Calculated properties

## Cs2AcLaS4 [P2/m], neutral Ac vacancy, 32-atom cell
PBEsol results
net spin moment of the cell: 2.999 μB
largest spin moment on one atom: 0.228 μB

## Hf₅ZrN₄O₆ [Cm, No. 8], neutral missing Hf atom (v_Hf) (site 4 of 5), 32 atoms per supercell
B3LYP results
calculated widest gap near the Fermi level: 2.290 eV
calculated gap between filled and empty levels: 1.328 eV
net spin moment of the cell: 4 μB
largest spin moment on one atom: 1.291 μB

## AgAl5 [P3m1], neutral Al vacancy (site 2 of 10), 48-atom cell, Al-rich
r²SCAN+SOC results
remark: doubtful: it includes the strain energy of another functional's geometry
defect formation energy: 0.44 eV

## GaAl₂PAs₂(001) surface [Immm, No. 71], 22.7 Å slab
r2SCAN results
mean distance to the nearest neighbour: 2.528 Å
distance between the film's outermost nuclei: 20.89 Å
shortest distance between two atoms: 2.364 Å